| formula | system | theory | ⁶⁹Ga quadrupolar coupling constant CQ [MHz] | asymmetry parameter η | local spin population from Voronoi analysis [electrons] | atomic s spin population ρs (PAW sphere) [electrons] | Np↑ − Np↓ in the atom's PAW sphere [electrons] | Nd↑ − Nd↓ in the atom's PAW sphere [electrons] |
|---|---|---|---|---|---|---|---|---|
| wurtzite gallium(III) nitride | Al_Ga-Li_Ga, charge -1, spin 1/2, about C1 symmetry, nucleus: Ga with 4 N at 1.93 to 1.97 Å, 1.94 Å from the atom with the most spin | DFT-HSE06 | 15.8 | 0.28 | -0.006 | -0.005 | -0.011 | 0.008 |